La3Pt2Ga9 (space group Immm) / r²SCAN / intensity reflection coefficient at 450 nm: 55 % / intensity reflection coefficient at 550 nm: 60 % / intensity reflection coefficient at 633 nm: 59 % / intensity reflection coefficient at 650 nm: 59 %
CaMg5 (space group F-43m) / r²SCAN / minimum Mg–Mg interatomic distance: 3.01 Å / shortest Ca–Mg bond length: 3.53 Å
K2Mg3GeAs4 (space group C222) / r2SCAN+rVV10 shifted to the HSE06 gap / refractive index in the long-wavelength limit: 2.78 / ε∞: 7.74 / n(589 nm): 2.75 / long-wavelength birefringence: 0.043 / birefringence (λ = 589 nm): 0.243 / absorption threshold for vertical transitions at α = 1 μm⁻¹: 1.52 eV
MgAg12Al3 (space group P4/mmm) / r²SCAN / volume: 16.9 Å³/atom
Y2In3Ge (space group Pmm2) / r²SCAN / unscreened Drude plasma frequency ħω_p: 3.93 eV / lowest principal unscreened plasma frequency: 3.77 eV / lowest plasmon frequency: 13.05 eV / quasi-static Q_LSPR (−ε1/ε2) at 633 nm: 0.11 / solar energy absorption of an opaque layer: 40 % / T_vis of a 10 nm film: 20 %
Ba3Co2O8 (space group R-3m) / r2SCAN+U / bulk modulus B: 78 GPa
K2PbUCl8 (space group P2/m) / r2SCAN+U / conduction-band density-of-states effective mass: 16 m_e / conduction band effective density of states Nc at 300 K: 1.5e+21 cm⁻³ / energy of the next same-spin conduction band above the lowest conduction band: 0.44 eV / energy separation to the opposite-spin conduction band minimum: 1.07 eV / hole effective mass mh*: 2.4 m_e / hole density-of-states effective mass: 2.4 m_e
CaPt2Sn2 (space group P4/nmm) / r²SCAN / unscreened Drude plasma frequency ħω_p: 4.95 eV / lowest principal unscreened plasma frequency: 3.08 eV / lowest plasmon frequency: 12.11 eV / quasi-static Q_LSPR (−ε1/ε2) at 633 nm: 0.77 / solar energy absorption of an opaque layer: 34 % / T_vis of a 10 nm film: 38 %
RbVO2(IO3)2 (space group P-1) / r²SCAN / ratio of bulk to shear moduli (K/G): 1.66 / longitudinal acoustic velocity: 3.19 km/s / shear-wave speed cs: 1.85 km/s / average speed of sound: 2.05 km/s / characteristic Debye temperature Θ: 240 K / minimum lattice contribution to the thermal conductivity: 0.59 W m⁻¹ K⁻¹
Co3IrTe8 (space group C2/m) / r2SCAN+rVV10 / average QTAIM charge of Co: 0.10 e / average QTAIM charge of Ir: -0.45 e / average QTAIM charge of Te: 0.02 e
HfCo2Ga3 (space group P6/mmm) / r²SCAN / number of 4p electrons per gallium atom in filled states: 2.4 / DOS-weighted average of E − EF over occupied Ga 4p states: -4.37 eV
Ba3Zr2O6 (space group I4/mmm) / r²SCAN / interband part of Im ε(ω) at a photon energy of 0.5 eV: 6.9 / interband part of Im ε(ω) at a photon energy of 0.75 eV: 4.3 / interband part of Im ε(ω) at a photon energy of 1 eV: 4.6 / interband part of Im ε(ω) at a photon energy of 1.25 eV: 3.3 / interband part of Im ε(ω) at a photon energy of 1.5 eV: 1.8 / interband part of Im ε(ω) at a photon energy of 2 eV: 1.1
La2NiPdCu (space group P21/m) / r²SCAN / intensity reflection coefficient at 450 nm: 50 % / intensity reflection coefficient at 550 nm: 51 % / intensity reflection coefficient at 633 nm: 52 % / intensity reflection coefficient at 650 nm: 52 %
HgRu2O6 (space group P-31m) / r2SCAN shifted to the HSE06 gap / refractive index in the long-wavelength limit: 3.12 / ε∞: 9.73 / n(589 nm): 4.16 / long-wavelength birefringence: 0.528 / birefringence (λ = 589 nm): 1.132 / absorption threshold for vertical transitions at α = 1 μm⁻¹: 1.68 eV
VMoRhIr (space group Pmmm) / r²SCAN / Re εr at 633 nm wavelength: 4.4 / imaginary permittivity ε″ at 633 nm: 44
Cs4La3CeTe8 (space group R-3m) / r2SCAN+rVV10 / avg. Bader vol. (Cs): 41.2 Å3 / avg. Bader vol. (La): 24.1 Å3 / avg. Bader vol. (Ce): 23.4 Å3 / avg. Bader vol. (Te): 52.6 Å3
Ba6Ag5Bi (space group Immm) / r²SCAN / σ_abs/V for a small spherical nanoparticle in water at λ = 400–700 nm: 23 μm²/μm³ / σ_abs/V for a small spherical nanoparticle in water at λ = 700–1350 nm: 10 μm²/μm³
Ti5Ge2Sb2 (space group Cmce) / r²SCAN / reflection dip wavelength λ_dip: 580 nm / dip reflectance: 41 %
Y3Pd (space group Pnma) / r²SCAN / EFG tensor eigenvalue Vzz for Pd: 13.0 ×10²¹ V/m² / Pd-site field-gradient asymmetry parameter: 0.50 / Pd quadrupolar coupling constant CQ (absolute value): 208 MHz / highest zero-field quadrupole resonance frequency of the Pd nuclei: 59.8 MHz
LiBa2B5O10 (space group P2_1/m) / r²SCAN / single-crystal elastic constant C46: -0.5 GPa
SrCaAu2In4 (space group Amm2) / r²SCAN / single-crystal elastic constant C11: 86.5 GPa / single-crystal elastic constant C12: 54.0 GPa / single-crystal elastic constant C13: 29.2 GPa / single-crystal elastic constant C22: 107 GPa / single-crystal elastic constant C23: 38.5 GPa / single-crystal elastic constant C33: 96.9 GPa
Cs4Mg2PbSn (space group Amm2) / r²SCAN / volume: 48.5 Å³/atom
CaGeVO5 (space group C2/c) / r2SCAN+U (remark: elastically unstable) / single-crystal elastic constant C11: 191 GPa / single-crystal elastic constant C12: 74.8 GPa / single-crystal elastic constant C13: 62.8 GPa / single-crystal elastic constant C22: 281 GPa / single-crystal elastic constant C23: 83.3 GPa / single-crystal elastic constant C33: 260 GPa
Ti2Nb8Rh (space group C2/m) / r²SCAN / avg. Bader vol. (Ti): 11.9 Å3 / avg. Bader vol. (Nb): 18.1 Å3 / avg. Bader vol. (Rh): 21.9 Å3